CaPd7Ge2 (space group I4/mmm) by DFT (r2SCAN) -> free-carrier plasma frequency 3.44 eV, vF,rms 4.75 ×10⁵ m/s, resistivity–mean free path product (ρλ) 21.3 ×10⁻¹⁶ Ω m², min. plasma freq. 3.24 eV, ωp,max 3.82 eV, resistivity–mean free path product along the best axis 16.3 ×10⁻¹⁶ Ω m²
CaAu2Ga3 (space group C2/m) by DFT (r2SCAN) -> free-carrier plasma frequency 4.60 eV, vF,rms 6.75 ×10⁵ m/s, resistivity–mean free path product (ρλ) 17.0 ×10⁻¹⁶ Ω m², min. plasma freq. 3.42 eV, ωp,max 5.82 eV, resistivity–mean free path product along the best axis 11.3 ×10⁻¹⁶ Ω m²
La5Pd5Pt2 (space group C2/m) by DFT (r2SCAN) -> free-carrier plasma frequency 2.79 eV, vF,rms 3.35 ×10⁵ m/s, resistivity–mean free path product (ρλ) 22.6 ×10⁻¹⁶ Ω m², min. plasma freq. 2.50 eV, ωp,max 2.99 eV, resistivity–mean free path product along the best axis 19.3 ×10⁻¹⁶ Ω m²
Y6Ag5Sb (space group Immm) by DFT (r2SCAN) -> free-carrier plasma frequency 2.56 eV, vF,rms 2.96 ×10⁵ m/s, resistivity–mean free path product (ρλ) 24.2 ×10⁻¹⁶ Ω m², min. plasma freq. 2.27 eV, ωp,max 2.75 eV, resistivity–mean free path product along the best axis 22.5 ×10⁻¹⁶ Ω m²
FeCo (space group Amm2) by DFT (r2SCAN) -> free-carrier plasma frequency 6.88 eV, vF,rms 6.17 ×10⁵ m/s, resistivity–mean free path product (ρλ) 8.27 ×10⁻¹⁶ Ω m², min. plasma freq. 6.72 eV, ωp,max 6.97 eV, resistivity–mean free path product along the best axis 7.72 ×10⁻¹⁶ Ω m²
YScSb (space group P4/nmm) by DFT (r2SCAN) -> free-carrier plasma frequency 2.94 eV, vF,rms 3.68 ×10⁵ m/s, resistivity–mean free path product (ρλ) 21.7 ×10⁻¹⁶ Ω m², min. plasma freq. 1.74 eV, ωp,max 3.38 eV, resistivity–mean free path product along the best axis 16.5 ×10⁻¹⁶ Ω m²
Y4MgRu3 (space group P4/mmm) by DFT (r2SCAN) -> free-carrier plasma frequency 4.03 eV, vF,rms 4.98 ×10⁵ m/s, resistivity–mean free path product (ρλ) 16.1 ×10⁻¹⁶ Ω m², min. plasma freq. 3.68 eV, ωp,max 4.64 eV, resistivity–mean free path product along the best axis 12.9 ×10⁻¹⁶ Ω m²
ZrNb5 (space group Cmmm) by DFT (r2SCAN) -> free-carrier plasma frequency 6.30 eV, vF,rms 4.32 ×10⁵ m/s, resistivity–mean free path product (ρλ) 5.78 ×10⁻¹⁶ Ω m², min. plasma freq. 5.21 eV, ωp,max 6.84 eV, resistivity–mean free path product along the best axis 4.88 ×10⁻¹⁶ Ω m²